DFT results

substitutional Fe on the Pt site in freestanding 1T-PtS₂ monolayer was studied in rev-vdW-DF2 (remark: not checked against measurements), where its formation energy when neutral (from bcc Fe and fcc Pt) equals 0.55 eV.
An O atom (bonded to 1 Ga and 3 Zn; 3.50 Å from the defect) at interstitial H (charge +1; as a hydroxyl; nearest metals Ga at 2.4 Å, Zn at 2.6 Å, Ga at 2.7 Å, Zn at 2.9 Å and Ga at 3.1 Å) in a-Ga-Zn-O (cation ratio Ga:Zn = 1:1) was studied in HSE06 on r2SCAN geometries (remark: such values missed their lab check; a learned potential made the glass; the sign means little, as η is near 1), where its C_Q (e²qQ/h) of ¹⁷O equals 2.92 MHz.
Zn on Ge's site in rutile GeO2 in P42/mnm (charge +1, spin 3/2, about C2h symmetry, nucleus: O with 2 Ge at 1.93 to 1.95 Å and 1 Zn at 2.06 Å, with the most spin, mean of 2 alike) was studied in PBEsol on HSE06 geometries (remark: another electronic state than HSE06's; not a gapped ground state in this method), where its isotropic hyperfine parameter a for ¹⁷O equals -8.05 MHz, its ¹⁷O anisotropic hfi parameter (A∥ − a)/2 equals -7.57 MHz, its CQ(¹⁷O) equals 3.18 MHz and its spin-up minus spin-down electron count in the atom's Voronoi cell equals 0.464 electrons.
The adsorbed product of the step WF6 → WF5* + F* on clean TiN(100) surface (at a coverage of 0.86/nm²) was studied in r2SCAN on r2SCAN+rVV10 geometries (remark: the program warned about the relaxation's electronic state; the product may have lower forms), where its work function after adsorption equals 4.83 eV.
Within HSE, a Ni dopant on an Al site (NiAl) in zinc blende AlAs (most stable geometry for each charge state) (remark: not checked against measurements) is found to have a charge-state transition level (1-/0) referenced to the VBM of 0.46 eV, a pressure coefficient of the (0/-1) transition level relative to the valence band maximum of 20 meV/GPa and a d[EC − ε(0/-1)]/dP of -41 meV/GPa.
Within optB86b-vdW on r2SCAN geometries, vacancy-mediated Sc diffusion in NbB₂ in No. 191 (occupying the Nb lattice site, associated with a missing Nb atom) (remark: not checked against measurements) is found to have an Eb(solute–vacancy), with Eb > 0 for attraction of 0.02 eV.
Mn_i in amorphous Al₂O₃ (charge state +1, averaged over the lowest-energy site in each cell) was studied in r²SCAN (remark: this method missed its lab check; a learned potential made the glass; charge or spin leaves the guest in some cells), where its first-neighbour distance of the Mn atom equals 2.03 Å.
the abstraction (PhEt)Ru(C4H6) + Br → Ru(cyclo[C(CHCH₃)CHCHCHCHCH])(CH₂CHCHCH₂) + HBr in the gas phase (PhEt: ethylbenzene) was studied in PW6B95-D3(BJ)//ωB97X-D3(BJ) (remark: the same calculation in ωB97M-V missed its lab check on activation energies; the saddle lies below the separated products), where its activation enthalpy at 298 K relative to the separated reactants on the doublet surface equals -29.1 kJ/mol.
Within r²SCAN, a Sn interstitial defect (Snᵢ) in Pd₂Si in No. 189 (remark: not checked against measurements; a lower, disordered structure isn't counted) is found to have a heat of solution of Sn from bulk tin of 0.58 eV.
An In atom (bonded to 6 O; to 5 O without the defect; 2.85 Å from the defect) at interstitial H (charge +1; as a hydroxyl; nearest metals Zn at 2.3 Å, Zn at 2.5 Å, In at 2.6 Å, In at 2.8 Å and In at 2.8 Å) in a-InGaZnO (In:Ga:Zn = 3:1:1) was studied in r²SCAN (remark: not checked against measurements; a learned potential made the glass; includes a lasting rearrangement of the glass; without the cell's charged background, about 0.2 eV higher per unit of positive charge; with the core hole its sign may differ), where its In 1s binding energy shift without final-state effects, relative to the In average in the defect-free film equals -0.16 eV and its In 1s binding energy shift in the initial-state approximation, relative to the same atom without the defect equals -0.32 eV.
Within RPBE, the Mn-for-Mo substitution at the coincidence interface of Ti(0001) on tetragonal MoSi₂(110) (one impurity atom per 0.71 nm², near-coincidence match of 4:9 surface cells, in-plane rotation 0.1°, misfit accommodated by straining the titanium 2.8% and 2.5%) (remark: the same calculation in r2SCAN missed its lab check; an idealized interface, with no sites tried inside the Ti; the conductor would break within itself first) is found to have an effect of solute on work of separation, per solute atom, Rice-Wang (positive = cohesion-enhancing, negative = embrittling), Ti-side fracture surface carrying the solute of 2.21 eV.
Within LC-ωPBE-D3(BJ)/SMD//B3LYP-D4, the aqueous cleavage of the Si-O bond of Si(OSiH3)F2-OSiH3 (a cluster model of SiO2) by F⁻ (2 further explicit waters, etchant at 1 mol/L, associative path) (remark: this method missed its lab check) is found to have a free energy of the product complex with respect to the isolated reactants at 25 °C of -10.3 kJ/mol.
A Ga atom (bonded to 4 O; 3.70 Å from the defect) at an O vacancy holding one H (charge -1; as H on metal; the missing O was bonded to 1 In, 1 Ga and 1 Zn; nearest metals In at 1.6 Å, Zn at 1.9 Å, Ga at 2.1 Å, Ga at 3.1 Å and Ga at 3.3 Å) in a-InGaZnO (In:Ga:Zn = 1:2:1) was studied in r²SCAN (remark: such values missed their lab check; a learned potential made the glass; it may ionize in a larger cell; metals trap two of the electrons, and in HSE06 such forms are almost never as stable as charge +1; includes a lasting rearrangement of the glass), where its C_Q(⁷¹Ga) equals 15.2 MHz and its electric-field-gradient (EFG) asymmetry η equals 0.84.
[Ga(H₂PO₄)₃(H₂O)₃](aq) (octahedral, singlet, ligand bound by 3 phosphoryl O, protonated at phosphoryl O ×6; ligand, in any protonation state: phosphate) was studied in B3LYP-D4/C-PCM with no outer waters (remark: a structure keeps a stray imaginary mode), where its highest normal-mode frequency (harmonic) equals 3803 cm^-1.
An O atom (bonded to 2 Si at 1.66 to 1.67 Å with an angle of 164°; 2.7 Å from the defect's centre; 2.8 Å into the amorphous SiO2 from the Si0.75Ge0.25/SiO2 interface at the channel's lower face) at interstitial H (charge +1; 2.8 Å into the amorphous SiO2 from the SiO2/HfO2 interface nearest the channel's lower face) in a stack of HfO2/SiO2 on Si0.75Ge0.25(001) strained to Si was studied in HSE06 ΔSCF (remark: atoms' shifts narrowly missed their lab check; one small model of the interface; the alloy is an ordered stand-in), where its O 1s binding energy shift with respect to the average peak position within the amorphous SiO₂ on top of the channel without the defect equals 0.95 eV.
Within HSE06 on r2SCAN geometries, an O atom (bonded to 1 In and 2 Ga; 2.89 Å from the defect) at an O vacancy holding one H (charge -1; as H on metal; the missing O was bonded to 1 In, 1 Ga and 1 Zn; nearest metals Zn at 1.7 Å, In at 2.0 Å, Ga at 2.6 Å, Ga at 3.4 Å and Ga at 3.6 Å) in InGaZnO₄ quenched into the amorphous state at 3 K ps⁻¹ (remark: such values missed their lab check; a learned potential made the glass; metals trap two of the electrons, and in HSE06 such forms are almost never as stable as charge +1) is found to have a C_Q (e²qQ/h) of ¹⁷O of 6.13 MHz.